Computed values

Task: estimate the optB88-vdW result for GeSi2O6 in C222, orthorhombic (+2% biaxial strain in (100), no Poisson relaxation).
Answer: electron band mass 0.53 mₑ

Q: What does vdW-DF-cx give for H2SeO3 in P1, triclinic?
A: The electron band mass is 1.13 mₑ.